Calculated properties

Si dangling bond (backed by two Si and one O) with added H near the interface of SiO2 on Si0.75Ge0.25(001) strained to Si, d$_{int}$ = 0.8 Å (in Si$_{0.75}$Ge$_{0.25}$, from interface #2) / DFT-HSE06 (remark: one site in one model; a lower structure may be missing; this method missed its lab check) / final-minus-initial energy of the passivation reaction, exchanging atoms with molecular H$_{2}$, at E$_{F}$ = E$_{v}$ + E$_{g}$/2 of Si$_{0.75}$Ge$_{0.25}$ -1.06 eV
nitrogen vacancy with an added hydrogen atom near the interface of Si$_{3}$N$_{4}$ deposited on the polar faces of Al$_{0.25}$Ga$_{0.75}$N, Si$_{3}$N$_{4}$/Al$_{0.25}$Ga$_{0.75}$N interface #2 (N-polar, (000$\bar{1}$)), 1.4 Å on the amorphous Si$_{3}$N$_{4}$ side / DFT-r2SCAN (remark: one site in one model; the passivant doesn't stay bonded at the defect; its depth differs with its charge; not checked against measurements) / final-minus-initial energy of the passivation reaction, exchanging atoms with molecular H$_{2}$, at E$_{F}$ = E$_{v}$ + E$_{g}$/2 of Al$_{0.25}$Ga$_{0.75}$N -1.49 eV
interfacial N dangling bond backed by three Ga, with H added, in HfO$_{2}$/GaN(0001), 1.3 Å from the HfO$_{2}$/N-face GaN(000$\bar{1}$) interface (interface 2), on the GaN side / DFT-HSE06 (remark: one site in one model; a lower structure may be missing; not checked against measurements) / final-minus-initial energy of the passivation reaction, exchanging atoms with molecular H$_{2}$, at E$_{F}$ = E$_{v}$ + E$_{g}$/2 of GaN -2.27 eV
C_O with added H near the a-HfO$_{2}$/a-In$_{2}$O$_{3}$ interface, 2.3 Å from interface 1 on the amorphous In$_{2}$O$_{3}$ side / HISS (remark: one site in one model; includes a wider rearrangement of the stack; an unsure charge correction; the passivant doesn't stay bonded at the defect; its depth differs with its charge; not checked against measurements) / E$_{reaction}$ (passivation, H$_{2}$ reservoir) at E$_{F}$ = E$_{midgap}$ of amorphous In$_{2}$O$_{3}$, negative for exothermic -1.77 eV
C dangling bond (backed by three C) with added H near the interface of SiO2 on diamond(111), 0.9 Å into the diamond from interface 2 / HISS (remark: one site in one model; a lower structure may be missing; not checked against measurements) / passivation reaction energy (negative if exothermic) exchanging atoms with H2 molecules (Fermi level at mid-gap of diamond) -2.29 eV
O vacancy with added H near the interface of HfO$_{2}$/SiO$_{2}$ on Si(001) (model 2), located 0.8 Å into the amorphous SiO$_{2}$ film from interface 1, the upper (001) silicon surface / DFT-HSE06 (remark: one site in one model; not checked against measurements) / passivation reaction energy ΔE$_{r}$ (products minus reactants, H$_{2}$ molecules as the atom reservoir, E$_{F}$ at mid-gap of Si) 1.13 eV
N dangling bond (backed by two Si) with added H near the interface of SiO2 on Si3N4 (model 2), 5.1 Å from interface 1 on the amorphous Si$_{3}$N$_{4}$ side / DFT-r2SCAN (remark: one site in one model; a lower structure may be missing; not checked against measurements) / E$_{reaction}$ (passivation, H$_{2}$ reservoir) at E$_{F}$ = E$_{midgap}$ of amorphous Si$_{3}$N$_{4}$, negative for exothermic -1.26 eV
Ge vacancy with added 2 H near the interface of pseudomorphic Si0.5Ge0.5 on Si(001), d$_{int}$ = 3.5 Å (in Si$_{0.5}$Ge$_{0.5}$, from interface #1) / DFT-HSE06 (remark: one site in one model; not checked against measurements) / final-minus-initial energy of the passivation reaction, exchanging atoms with molecular H$_{2}$, at E$_{F}$ = E$_{v}$ + E$_{g}$/2 of Si$_{0.5}$Ge$_{0.5}$ -1.27 eV
(V_N + 2H) defect near the interface of Si$_{3}$N$_{4}$ with the Si(001) substrate, 0.3 Å from interface 1 on the amorphous Si$_{3}$N$_{4}$ side / DFT-HSE06 (remark: one site in one model; the defect moves or rebonds away from this site; not checked against measurements) / passivation reaction energy ΔE$_{r}$ (products minus reactants, H$_{2}$ molecules as the atom reservoir, E$_{F}$ at mid-gap of Si) -3.14 eV
V_N–H complex near the Al$_{2}$O$_{3}$/GaN(0001) interface, 1.5 Å from the Al$_{2}$O$_{3}$/Ga-face GaN(0001) interface (interface 1), on the GaN side / DFT-HSE06 (remark: one site in one model; the defect moves or rebonds away from this site; includes a wider rearrangement of the stack; the passivant doesn't stay bonded at the defect; its depth differs with its charge; not checked against measurements) / final-minus-initial energy of the passivation reaction, exchanging atoms with molecular H$_{2}$, at E$_{F}$ = E$_{v}$ + E$_{g}$/2 of GaN 0.26 eV
N on Si's site with added H near the interface of nitrided SiO2 on Si(001), 2.6 Å on the silicon side of interface no. 1 / DFT-r2SCAN (remark: one site in one model; includes a wider rearrangement of the stack; the passivant doesn't stay bonded at the defect; not checked against measurements) / passivation reaction energy ΔE$_{r}$ (products minus reactants, H$_{2}$ molecules as the atom reservoir, E$_{F}$ at mid-gap of Si) -1.25 eV
V_O with added H near the a-SiO$_{2}$/a-InGaZnO$_{4}$ interface, 3.1 Å from interface 2 on the amorphous InGaZnO$_{4}$ side / DFT-r2SCAN (remark: one site in one model; a lower structure may be missing; the passivant doesn't stay bonded at the defect; an unsure charge correction; its depth differs with its charge; not checked against measurements) / E$_{reaction}$ (passivation, H$_{2}$ reservoir) at E$_{F}$ = E$_{midgap}$ of amorphous InGaZnO$_{4}$, negative for exothermic -1.30 eV
Ga vacancy with added 3 H near the interface of amorphous Al2O3 on β-Ga2O3(-201), depth 2.3 Å in β-Ga$_{2}$O$_{3}$ (from interface 1) / DFT-HSE06 (remark: one site in one model; not checked against measurements) / passivation reaction energy (negative if exothermic) exchanging atoms with H2 molecules (Fermi level at mid-gap of β-Ga2O3) -8.18 eV
C dangling bond with three Si neighbors and an added H atom near the polar 4H-SiC/SiO$_{2}$ interface in model 3, depth 0.9 Å in the 4H-SiC, SiO$_{2}$ on C-face (000$\bar{1}$), interface 2 / HISS (remark: one site in one model; a lower structure may be missing; the same calculation in HSE06 missed its lab check) / reaction energy of defect passivation against molecular H$_{2}$, with the Fermi level half the band gap above the 4H-SiC valence band edge (positive if endothermic, negative if exothermic) -2.23 eV
H-decorated B_Si near the (001) Si–HfO$_{2}$ interface, depth 3.1 Å in the Si, upper (001) face against HfO$_{2}$, interface 1 / HISS (remark: one site in one model; the passivant doesn't stay bonded at the defect; its depth differs with its charge; not checked against measurements) / passivation reaction energy ΔE$_{r}$ (products minus reactants, H$_{2}$ molecules as the atom reservoir, E$_{F}$ at mid-gap of Si) 0.01 eV
C on O's site with added H near the interface of amorphous Al2O3 on amorphous InGa3Zn2O8, 1.8 Å into the amorphous InGa3Zn2O8 from interface 1 / HISS (remark: one site in one model; includes a wider rearrangement of the stack; an unsure charge correction; its depth differs with its charge; the passivant doesn't stay bonded at the defect; not checked against measurements) / E$_{reaction}$ (passivation, H$_{2}$ reservoir) at E$_{F}$ = E$_{midgap}$ of amorphous InGa$_{3}$Zn$_{2}$O$_{8}$, negative for exothermic -1.28 eV
carbon in place of oxygen plus added hydrogen close to where amorphous Al$_{2}$O$_{3}$ meets the (001) surface of bixbyite-phase In$_{2}$O$_{3}$, 6.2 Å past interface 1 into the bixbyite In$_{2}$O$_{3}$ / DFT-r2SCAN (remark: one site in one model; includes a wider rearrangement of the stack; an unsure charge correction; its depth differs with its charge; the passivant doesn't stay bonded at the defect; not checked against measurements) / reaction energy of defect passivation against H$_{2}$ molecules, with E$_{F}$ half the band gap below the conduction band edge of bixbyite-structured In$_{2}$O$_{3}$ (negative for an exothermic reaction) -0.24 eV
an N vacancy with added 2 H near the interface of Al2SiO5 on GaN(0001), 1.5 Å into the GaN from interface 1, the Ga face, (0001), of GaN against Al2SiO5 / DFT-r2SCAN (remark: one site in one model; the defect moves or rebonds away from this site; includes a wider rearrangement of the stack; not checked against measurements) / final-minus-initial energy of the passivation reaction, exchanging atoms with molecular H$_{2}$, at E$_{F}$ = E$_{v}$ + E$_{g}$/2 of GaN 1.31 eV
W_Ga with added H near the a-HfO$_{2}$/a-InGaZnO$_{4}$ interface, 1.4 Å from interface 1 on the amorphous InGaZnO$_{4}$ side / DFT-HSE06 (remark: one site in one model; includes a wider rearrangement of the stack; an unsure charge correction; not checked against measurements) / E$_{reaction}$ (passivation, H$_{2}$ reservoir) at E$_{F}$ = E$_{midgap}$ of amorphous InGaZnO$_{4}$, negative for exothermic -2.04 eV
O vacancy plus H close to the interface between orthorhombic-phase Hf$_{0.5}$Zr$_{0.5}$O$_{2}$(100) and amorphous SiO$_{2}$, depth into orthorhombic Hf$_{0.5}$Zr$_{0.5}$O$_{2}$ from interface 2: 0.3 Å / HISS (remark: one site in one model; the defect moves or rebonds away from this site; the passivant doesn't stay bonded at the defect; a nearby site is lower; a lower state of another sort isn't counted; includes a wider rearrangement of the stack; its depth differs with its charge; not checked against measurements) / passivation ΔE (exothermic negative) for atom exchange with H$_{2}$ molecules, Fermi level at mid-gap in orthorhombic Hf$_{0.5}$Zr$_{0.5}$O$_{2}$ 0.09 eV
V_O–2H complex near the a-Al$_{2}$O$_{3}$/monolayer MoS$_{2}$ interface, 1.5 Å from interface 1 on the amorphous Al$_{2}$O$_{3}$ side / HISS (remark: one site in one model; includes a wider rearrangement of the stack; a lower structure may be missing; the passivant doesn't stay bonded at the defect; an unsure charge correction; not checked against measurements) / passivation reaction energy (negative = exothermic) with H$_{2}$ molecules as the reservoir, E$_{F}$ at mid-gap of monolayer MoS$_{2}$ -1.54 eV
silicon vacancy with 4 added hydrogen atoms near the interface of Si$_{4}$O$_{5}$N$_{2}$ on silicon(001), 1.0 Å on the silicon side of interface no. 1 / HISS (remark: one site in one model; not checked against measurements) / passivation reaction energy ΔE$_{r}$ (products minus reactants, H$_{2}$ molecules as the atom reservoir, E$_{F}$ at mid-gap of Si) -3.18 eV
As on Ga's site with added H near the interface of Al2O3 on cation-terminated In0.5Ga0.5As(001), 3.1 Å inside In$_{0.5}$Ga$_{0.5}$As from interface 1, the cation-terminated top In$_{0.5}$Ga$_{0.5}$As (001) surface capped by Al$_{2}$O$_{3}$ / DFT-r2SCAN (remark: one site in one model; the passivant doesn't stay bonded at the defect; not checked against measurements) / final-minus-initial energy of the passivation reaction, exchanging atoms with molecular H$_{2}$, at E$_{F}$ = E$_{v}$ + E$_{g}$/2 of In$_{0.5}$Ga$_{0.5}$As 0.23 eV
V_O with added H near the a-Al$_{2}$O$_{3}$/a-SiO$_{2}$ interface, 2.6 Å from interface 1 on the amorphous Al$_{2}$O$_{3}$ side / DFT-r2SCAN (remark: one site in one model; includes a wider rearrangement of the stack; a lower structure may be missing; not checked against measurements) / E$_{reaction}$ (passivation, H$_{2}$ reservoir) at E$_{F}$ = E$_{midgap}$ of amorphous Al$_{2}$O$_{3}$, negative for exothermic -0.21 eV
O vacancy plus H close to the interface between orthorhombic-phase HfO$_{2}$(100) and amorphous SiO$_{2}$, depth into orthorhombic HfO$_{2}$ from interface 1: 0.7 Å / DFT-HSE06 (remark: one site in one model; the defect moves or rebonds away from this site; the passivant doesn't stay bonded at the defect; its depth differs with its charge; not checked against measurements) / passivation ΔE (exothermic negative) for atom exchange with H$_{2}$ molecules, Fermi level at mid-gap in orthorhombic HfO$_{2}$ -0.36 eV
O dangling bond (backed by one Al) with added H near the interface of amorphous Al2O3 on monolayer WSe2, 1.0 Å from interface 2 on the amorphous Al$_{2}$O$_{3}$ side / HISS (remark: one site in one model; a nearby site is lower; a lower state of another sort isn't counted; includes a wider rearrangement of the stack; the defect moves or rebonds away from this site; a lower structure may be missing; not checked against measurements) / passivation reaction energy (negative = exothermic) with H$_{2}$ molecules as the reservoir, E$_{F}$ at mid-gap of monolayer WSe$_{2}$ -1.77 eV